Br-substituted rutile SnO2(110) (initially bare, 7.0 O/nm² replaced, 2 Br per O), reaction O(surface) + 2 HBr(g) → 2 Br(surface) + H2O(g), periodic surface cell, 1.29 nm² in area; rev-vdW-DF2//r²SCAN+rVV10 (remark: not checked against measurements; a rebuilt layer, which a real surface needn't reach; sensitive to the slab's thickness); mean reaction energy (from zero up to this coverage): -0.81 eV; mean reaction energy (from 4.7 per nm² up to this coverage): 0.32 eV
S_Co at the Σ9 (221)[1-10] STGB in fluorite-structured CoSi2, one segregated atom for every 1.27 nm² of boundary; RPBE (remark: not checked against measurements); segregation energy from a substitutional site in bulk CoSi2 (negative if bound) (most stable site): 0.07 eV
the reaction Pt(CH3)3(Cp)* → Pt(CH3)3* + (Cp)* on Si-terminated PtSi(011) (axes b < a < c) precovered with 3.8 N(CH3)2 per nm², 1.58 nm² cell; harmonic transition-state theory on RPBE//rev-vdW-DF2 (remark: DFT didn't follow the whole path; may be too fast, as any rise to the separated fragments isn't counted; the reactant is unbound in this method, so this means little); log10 of the forward rate constant in s⁻¹ (200 °C): -12.4; log10 of the forward rate constant in s⁻¹ (300 °C): -8.2; log10 of the forward rate constant in s⁻¹ (400 °C): -5.2
H3PO4-induced splitting of Si(OH)3-OSi(OH)3 (SiO2 model cluster) at its Si–O bond under aqueous conditions, 6 additional explicit H₂O, etchant at 1 mol L⁻¹, associative reaction path; PBE0-D3(BJ)/SMD//B3LYP-D4 (remark: this method missed its lab check); Gibbs energy barrier at 25 °C (largest rise from the reactants or any minimum reached first): 66.0 kJ/mol; log10 of the Eyring rate per bond in s⁻¹ (25 °C, 1 mol/L of etchant): 1.2
zinc blende BN, C-on-B substitution adjacent to a Mg-on-B substitution (C_{B}–Mg_{B}), charge -1, spin 1/2, about C1 symmetry, nucleus: Mg with 4 N at 1.82 to 1.84 Å, part of the defect, 2.61 Å from the atom with the most spin; PBEsol on HSE06 geometries (remark: this charge is never the stable one; the isotropic part lacks core polarization); isotropic ²⁵Mg hyperfine coupling a: -1.25 MHz; axial ²⁵Mg hyperfine coupling b (A∥ = a + 2b): -0.35 MHz
zinc-blende-type AlN alloyed with Ga and La at cation fractions of 8.33% and 8.33%, respectively, zero stress, one Al40Ga4La4N48 special quasirandom structure (SQS); r²SCAN (remark: not checked against measurements); energy relative to the wurtzite phase: 45.2 meV per formula unit
interstitial O in amorphous Ga-Zn oxide (Ga:Zn = 5:1), mean over sites; r²SCAN (remark: a learned potential made the glass; not checked against measurements; a lower hop is often missed); lowest single-hop barrier (charge -2, the spare oxide ion moves on): 1.00 eV
gallium zinc oxide (amorphous, 1 Ga per 2 Zn), O atom (bonded to 3 Zn; 3.71 Å from the defect) at interstitial H (charge +1; as a hydroxyl; nearest metals Zn at 2.4 Å, Zn at 2.5 Å, Zn at 2.6 Å, Zn at 3.2 Å and Zn at 3.2 Å); r²SCAN (remark: not checked against measurements; a learned potential made the glass; without the cell's charged background, about 0.2 eV higher per unit of positive charge; with the core hole its sign may differ); initial-state O 1s binding-energy shift (relative to its element's mean in the defect-free film): -0.70 eV; initial-state O 1s binding-energy shift (relative to the same atom without the defect): 0.08 eV